According to r²SCAN on r²SCAN+rVV10 geometries, reacted BuSH (split into C4H9S (on W) and H (on W)) on clean W(110) surface (areal coverage of 0.88 per square nanometer) (remark: other products may be lower) has a Φ (with adsorbate) of 3.89 eV.
At the r²SCAN on r²SCAN+rVV10 geometries level, intact adsorbed AlMe2(OiPr) on bare Rh(111) (coverage 1.01 per nm²) (remark: partly dissociated, with a bond stretched by over 18%; at best metastable, as a reacted form is lower) shows a Φ (with adsorbate) of 4.30 eV.
According to r²SCAN on r²SCAN+rVV10 geometries, reacted XeF2 (split into Xe (on Ti) and 2 × F (on Ti)) on pristine TiN(100) (areal coverage of 0.86 per square nanometer) (remark: other products may be lower) has a Φ (with adsorbate) of 3.59 eV.
According to r²SCAN on r²SCAN+rVV10 geometries, intact adsorbed H2S on Mo(110)-(2×1)-O (θ = 1/2, 3-fold hollow sites) (areal coverage of 0.89 per square nanometer) (remark: at best metastable, as a reacted form is lower) has a Φ (with adsorbate) of 4.52 eV.